According to r²SCAN+rVV10, SnAl2GaSe6 [#15] has an effective hole mass 16° away from the [10−1] direction of 2.0 m_0, an effective hole mass 22° away from the [101] direction of 2.7 m_0 and a hole mass along the b-axis of 4.6 m_0.

At the r²SCAN level, MgAg4Ga2 [I4/mmm] shows a gallium electric field gradient (Vzz) of -1.40 ×10²¹ V/m², a Ga quadrupolar asymmetry parameter ηQ of 0.01, an absolute value of eQV_zz/h at the gallium nucleus of 5.79 MHz and a highest Ga NQR frequency of 2.89 MHz.

According to r²SCAN+U+rVV10, VRb6Cl8 [#225] has an average electron effective mass of 0.54 m_0.

According to r²SCAN+U shifted to the HSE06 gap, K2MnO6H6 [#148] has a refractive index extrapolated to infinite wavelength of 1.75, a high-frequency dielectric constant ε∞ of 3.05, a real refractive index (589 nm) of 1.79, a long-wavelength birefringence of 0.033, a 589 nm birefringence of 0.038 and a Vd of 26.

At the r²SCAN level, Sn2Fe3Ti2 [#160] shows a maximum ρλ over the transport axes of 77.4 ×10⁻¹⁶ Ω m².

At the r²SCAN level, Y6Pd2Au [Immm] shows a g(EF) of 0.91 per eV per atom.

According to r²SCAN+U, Tc2NiSr3O9 [#164] has a maximum ρλ over the transport axes of 291 ×10⁻¹⁶ Ω m².

At the r²SCAN+rVV10 level, KNa4I5 [Immm] shows a theoretical min. direct gap (incl. SOC) of 4.03 eV.

According to r²SCAN, Zn3Cr4Hf2C3 [#15] has a shortest Cr–C bond length of 1.97 Å, a shortest Hf–C bond length of 2.25 Å and a NN Zn–Zn separation of 2.59 Å.

According to r²SCAN, Li2CmMo4PoO16 [#81] has a V/N of 12.5 Å^3/atom.

At the r²SCAN+rVV10 level, HgAgCaCl5 [#15] shows a formation energy relative to the convex hull of 89 meV/atom, an energy of cohesion of 3.03 eV atom⁻¹, a density ρ of 3.74 g/cm³ and an energy of formation including the spin-orbit interaction of -1.445 eV atom⁻¹.

According to r²SCAN+rVV10, C10H12S3 [#12] has a theoretical bandgap energy of 2.17 eV.

At the r²SCAN level, NbGaCa4O8 [#14] shows a hole mass along the b-axis of 3.6 m_0 and a valence-band hole effective mass at an angle of 13° to the reciprocal axis c* of 13 m_0.

According to r²SCAN+rVV10, LaMgBi2 [P4/nmm] has a real part of the dielectric function at 633 nm of 9.8 and an imaginary relative permittivity (2nk) at 633 nm of 12.

At the r²SCAN+U level, TiCr2La2BaO9 [#65] shows a magnetic moment of 0.00 Bohr magnetons per atom.

At the r²SCAN+rVV10 shifted to the HSE06 gap level, SnRb2I2Br4 [#139] shows a refractive index extrapolated to infinite wavelength of 1.97, a high-frequency dielectric constant ε∞ of 3.89, a real refractive index (589 nm) of 2.20, a long-wavelength birefringence of 0.102, a 589 nm birefringence of 0.267 and an absorption threshold for vertical transitions at α = 1 μm⁻¹ of 2.07 eV.

According to r²SCAN, AgPd7As2 [#139] has an occupation n_4d per Pd atom of 9.3, a palladium 4d band centre (filled states only, Fermi level at zero) of -2.99 eV, an occupation n_4d per Ag atom of 9.8, a silver 4d band centre (filled states only, Fermi level at zero) of -4.16 eV, an occupation n_4s per As atom of 1.6 and an arsenic 4s band centre (filled states only, Fermi level at zero) of -12.38 eV.

At the r²SCAN level, GaPdNb2 [#123] shows a ⟨V_Bader⟩(Nb) of 15.2 Å3, a ⟨V_Bader⟩(Pd) of 18.8 Å3 and a ⟨V_Bader⟩(Ga) of 15.5 Å3.

At the r²SCAN+rVV10 level, C20H20Br4O8 [P-1] shows a mean Bader charge on carbon atoms of 0.41 e, a mean Bader charge on hydrogen atoms of 0.09 e, a mean Bader charge on oxygen atoms of -1.18 e and a mean Bader charge on bromine atoms of -0.17 e.

According to r²SCAN, HgNa2S2 [#61] has a V/N of 24.8 Å^3/atom.

At the r²SCAN+rVV10 level, KHIF [#8] shows a shortest H–F bond length of 0.97 Å, a shortest H–I bond length of 2.28 Å and a shortest K–F bond length of 2.68 Å.

According to r²SCAN, ScTi3Ru4 [Pmmm] has an occupation n_3d per Sc atom of 1.9, a scandium 3d band centre (filled states only, Fermi level at zero) of -2.24 eV, an occupation n_3d per Ti atom of 2.7, a titanium 3d band centre (filled states only, Fermi level at zero) of -2.36 eV, an occupation n_4d per Ru atom of 7.4 and a ruthenium 4d band centre (filled states only, Fermi level at zero) of -2.50 eV.

According to r²SCAN+U shifted to the HSE06 gap, BaMnO4B [#62] has a refractive index extrapolated to infinite wavelength of 1.90, a high-frequency dielectric constant ε∞ of 3.60, a real refractive index (589 nm) of 1.94, a long-wavelength birefringence of 0.127, a 589 nm birefringence of 0.148 and a Vd of 27.

At the r²SCAN level, AlNi4Zr2Sb [#164] shows an absorption cross section per unit volume of a small sphere in water from 400 to 700 nm of 11 μm²/μm³ and an absorption cross section per unit volume of a small sphere in water from 700 to 1350 nm of 5.6 μm²/μm³.